DFT results

| compound | system | functional | remark | O 1s binding energy shift in the initial-state approximation, relative to the O mean in the pristine film [eV] | initial-state chemical shift of the O 1s XPS binding energy from the same atom's defect-free value [eV] |
|---|---|---|---|---|---|
| InGaZnO4 in a low-density amorphous state at 5.53 g/cm³ | O atom (bonded to 3 Ga; 2.76 Å from the defect) at an O vacancy (charge 0; the missing O was bonded to 1 In and 2 Ga; nearest metals Ga at 1.6 Å, In at 1.7 Å, Ga at 2.5 Å, Zn at 3.0 Å and Ga at 3.5 Å) | r2SCAN | not checked against measurements; a learned potential made the glass; with the core hole its sign may differ | 0.72 | -0.03 |